Calculated properties

2D heterostructure MoSeTe/hafnium disulfide
functional: HSE06 with r2SCAN's spin-orbit shift
remark: unreliable, as it has next to no gap
computed bandgap of the bottom layer: 2.007 eV
computed bandgap of the top layer: 1.592 eV

monoclinic CuAl (001)/tetragonal barium peroxide (001)
functional: r2SCAN+rVV10 with HSE06 band edges
remark: this method failed a lab check: a barrier's change between two metals on one substrate
n-type SBH: 3.00 eV
p-type SBH: 0.86 eV

rhombohedral calcium hexafluoroplatinate (01$\bar{1}$2)/monoclinic arsenic telluride (001) heterojunction
functional: r2SCAN+rVV10 with HSE06 band edges
ΔE$_v$ (film relative to the substrate): -3.78 eV
ΔE$_c$ (film relative to the substrate): 0.21 eV

Pnma LaAsTe(101) on Fd-3m C(111)
functional: r2SCAN+rVV10
minimum atom–atom distance between film and substrate: 2.16 angstrom

Ir(111) on SrMoO4(001) (scheelite structure)
functional: r2SCAN+rVV10 with HSE06 band edges
n-type SBH: 1.38 eV

Bi(0001) on TiO2(110) (brookite structure)
functional: r2SCAN+rVV10
remark: this method failed a lab check: a work of adhesion's change between two substrates
separation work: 0.37 J/m^2
work of adhesion (limited to the metal's work of cohesion): 0.37 J/m^2

cubic TiW (111) [bcc (111)]/hexagonal Hf$_3$Al$_3$C$_5$ (0001) stack
functional: r2SCAN+rVV10
ideal work of separation (W$_{sep}$): 3.59 J/m^2
minimum atom–atom distance between film and substrate: 2.27 angstrom
work function of the film minus that of the substrate: 1.11 eV

VSi2 on Si(001), with segregated Sb
functional: r²SCAN
interface energy: 1.73 J/m^2

zinc oxide (10$\bar{1}$0) with an antimony (0001) overlayer
functional: r2SCAN+rVV10 with HSE06 band edges
n-type SBH: 0.39 eV

Lu$_3$Si$_5$/diamond (001)
functional: r2SCAN with HSE06 band edges
remark: this method failed its lab check
n-type SBH: 4.24 eV
p-type SBH: 1.06 eV

In$_{0.3125}$Ga$_{0.6875}$As$_{0.5625}$Sb$_{0.4375}$/indium arsenide heterojunction, coherently strained to (001)-oriented InAs
functional: HSE06 with spin–orbit coupling
ΔE$_c$ (second layer relative to the first layer): -0.331 eV
ΔE$_v$ (first layer relative to the second layer): 0.416 eV
computed bandgap of the first layer: 0.215 eV
computed bandgap of the second layer: 0.300 eV

bismuth/6H-SiC (000$\bar{1}$)
functional: r²SCAN
interface energy: 1.83 J/m^2